DFT results

a shorted capacitor of polar (Pca21) Hf0.5Zr0.5O2 (001) on Ti-ended TiN(111) and under Nb-ended NbN(111) (8 cation planes thick, ordered alloy, rock-salt TiN and rock-salt NbN strained to fit the film, abrupt single-domain model, polarization counted from cubic fluorite, polarized toward the top interface, at the interface that the polarization points toward) was studied in r2SCAN+rVV10 (remark: not checked against measurements; an electrode reconstructed; the film reconstructed here), where its number of contacts from film Hf to electrode N, normalized by interface area equals 1.3 per nm², its length of the shortest contact between hafnium in the film and nitrogen in the electrode equals 2.35 Å, its mean contact distance d(Hf_film–N_electrode) equals 2.35 Å, its number of contacts from film Hf to electrode Nb, normalized by interface area equals 12.6 per nm², its length of the shortest contact between hafnium in the film and niobium in the electrode equals 2.88 Å and its mean contact distance d(Hf_film–Nb_electrode) equals 3.39 Å.